{"compound": "monoclinic Co2Rh4Pt3", "space_group": "C2/m", "method": "DFT-r2SCAN", "magnetic moment [μB/atom]": 0.84}
{"compound": "trigonal CsDy(SeO4)2", "space_group": "P-3", "method": "DFT-r2SCAN", "density-of-states mass of conduction electrons [m₀]": 0.61, "effective conduction band density of states (300 K) [per cm³]": 1.2e+19, "splitting between the lowest and second-lowest conduction bands [eV]": 1.13, "effective hole mass [m₀]": 9.6, "hole density-of-states effective mass [m₀]": 16, "effective density of states for holes at T = 300 K [per cm³]": 1.6e+21}
{"compound": "BaAlRuO6", "space_group": "P312", "method": "DFT-r2SCAN", "size of the Al NMR quadrupolar coupling C_Q [MHz]": 1.33, "Al NQR frequency ν_NQR (highest line) [MHz]": 0.399, "EFG V_zz (Ru) [×10²¹ V/m²]": -20.9, "EFG asymmetry parameter η at the Ru site": 0.03, "size of the Ru NMR quadrupolar coupling C_Q [MHz]": 233, "Ru NQR frequency ν_NQR (highest line) [MHz]": 69.8}
{"compound": "monoclinic Y10Al4Ge11", "space_group": "C2/m", "method": "DFT-r2SCAN", "number of 4p electrons per germanium atom in filled states": 2.9, "occupied Ge 4p band centre relative to E_F [eV]": -2.79}
{"compound": "monoclinic Fe(NH3)2PO4", "space_group": "P2_1/c", "method": "r²SCAN+U", "bulk modulus divided by modulus of rigidity": 2.21, "longitudinal sound velocity [km/s]": 6.07, "shear sound velocity [km/s]": 3.22, "average acoustic velocity [km/s]": 3.60, "Debye characteristic temperature [K]": 520, "minimum lattice thermal conductivity κ_min [W/(m K)]": 1.6}
{"compound": "Ca8ZnCo3Si8O28", "space_group": "P-4", "method": "r²SCAN+U", "volume per atom [Å³/atom]": 12.8}
{"compound": "orthorhombic Sr2PtAuAl4", "space_group": "Amm2", "method": "DFT-r2SCAN", "Im ε_inter at ħω = 0.5 eV": 49, "Im ε_inter at ħω = 0.75 eV": 35, "Im ε_inter at ħω = 1 eV": 21, "Im ε_inter at ħω = 1.25 eV": 17, "Im ε_inter at ħω = 1.5 eV": 17, "Im ε_inter at ħω = 2 eV": 11}
{"compound": "RbOH·3H2O", "space_group": "P21/c", "method": "r²SCAN+rVV10 shifted to the HSE06 gap", "refractive index n (λ → ∞)": 1.48, "ε_∞": 2.18, "real part of the complex refractive index at 589 nm": 1.49, "Δn(λ → ∞)": 0.015, "birefringence at 589 nm": 0.015, "Abbe number": 76}
{"compound": "tetragonal CrFe3Rh4", "space_group": "P4/mmm", "method": "DFT-r2SCAN", "number of 3d electrons per chromium atom in filled states": 4.9, "occupied Cr 3d band centre relative to E_F [eV]": -2.00, "number of 3d electrons per iron atom in filled states": 6.4, "occupied Fe 3d band centre relative to E_F [eV]": -4.00, "number of 4d electrons per rhodium atom in filled states": 8.4, "occupied Rh 4d band centre relative to E_F [eV]": -3.14}
{"compound": "YPd2Ga2", "space_group": "I4/mmm", "method": "DFT-r2SCAN", "EFG V_zz (Ga) [×10²¹ V/m²]": -2.69, "EFG asymmetry parameter η at the Ga site": 0.00, "size of the Ga NMR quadrupolar coupling C_Q [MHz]": 11.1, "Ga NQR frequency ν_NQR (highest line) [MHz]": 5.57}
{"compound": "monoclinic Pd6Cu2Zn", "space_group": "C2/m", "method": "DFT-r2SCAN", "ρ × λ (worst axis) [×10⁻¹⁶ Ω m²]": 17.3}
{"compound": "trigonal KPbTbBr6", "space_group": "P-31c", "method": "r²SCAN+rVV10", "effective mass of electrons [m₀]": 4.40}
{"compound": "monoclinic Ag3Se2", "space_group": "C2/m", "method": "DFT-r2SCAN", "absorption cross section per unit volume of a small sphere in water from 400 to 700 nm [μm²/μm³]": 15, "absorption cross section per unit volume of a small sphere in water from 700 to 1350 nm [μm²/μm³]": 14}
{"compound": "trigonal Ca6N3HCl2", "space_group": "P-3m1", "method": "DFT-r2SCAN", "density-of-states mass of conduction electrons [m₀]": 2.1, "effective conduction band density of states (300 K) [per cm³]": 7.5e+19, "splitting between the lowest and second-lowest conduction bands [eV]": 0.11, "effective hole mass [m₀]": 6.6, "hole density-of-states effective mass [m₀]": 25, "effective density of states for holes at T = 300 K [per cm³]": 3.1e+21}
{"compound": "tetragonal Sc2TiRu3", "space_group": "P4/mmm", "method": "DFT-r2SCAN", "CIE 1976 lightness": 76, "color coordinate a*": -1, "CIE b*": 1, "chroma C*": 1}
{"compound": "Sr2PtAu", "space_group": "P4/mmm", "method": "DFT-r2SCAN", "reflectance at 450 nm [%]": 46, "reflectance at 550 nm [%]": 50, "reflectance at 633 nm [%]": 51, "reflectance at 650 nm [%]": 51}
{"compound": "hexagonal Gd3FeGaS7", "space_group": "P6_3", "method": "DFT-r2SCAN", "saturation magnetisation μ_0M_s [T]": 0.32}
{"compound": "monoclinic Bi2MgTiO6", "space_group": "P2_1/c", "method": "DFT-r2SCAN", "electron effective mass m_e* at 4° from c [m₀]": 0.66, "electron mass parallel to the b-axis [m₀]": 0.98, "effective electron mass at 4° to the a* axis [m₀]": 1.5}
{"compound": "monoclinic Li2MnPuSe4", "space_group": "P2/m", "method": "DFT-r2SCAN", "unscreened plasma frequency [eV]": 1.15, "rms band velocity at the Fermi level [×10⁵ m/s]": 1.71, "electrical resistivity times electron MFP [×10⁻¹⁶ Ω m²]": 77.6, "minimum plasma frequency [eV]": 0.87, "max. plasma freq. [eV]": 1.43, "resistivity scaling figure of merit ρλ for the best axis [×10⁻¹⁶ Ω m²]": 55.1}
{"compound": "monoclinic Na4ScIn3Si8O24", "space_group": "C2", "method": "DFT-r2SCAN", "volume per atom [Å³/atom]": 11.6}
{"compound": "tetragonal CrCoRh2", "space_group": "I4/mmm", "method": "DFT-r2SCAN", "magnetic moment [μB/atom]": 0.06}
{"compound": "orthorhombic CuInS2", "space_group": "Pnma", "method": "DFT-r2SCAN", "number of 3d electrons per copper atom in filled states": 9.7, "occupied Cu 3d band center relative to the valence band maximum [eV]": -1.67, "number of 5s electrons per indium atom in filled states": 1.0, "occupied In 5s band center relative to the valence band maximum [eV]": -6.15, "number of 5p electrons per indium atom in filled states": 1.5, "number of 3p electrons per sulfur atom in filled states": 4.8}
{"compound": "hexagonal Hf3Au4Ge2", "space_group": "P-62m", "method": "DFT-HSE06", "computed bandgap energy [eV]": 0.00}
{"compound": "YZrSbO6", "space_group": "P-31c", "method": "DFT-r2SCAN", "EFG V_zz (Sb) [×10²¹ V/m²]": 2.69, "EFG asymmetry parameter η at the Sb site": 0.00, "size of the Sb NMR quadrupolar coupling C_Q [MHz]": 35.4, "Sb NQR frequency ν_NQR (highest line) [MHz]": 10.6, "EFG V_zz (O) [×10²¹ V/m²]": 7.43, "EFG asymmetry parameter η at the O site": 0.33}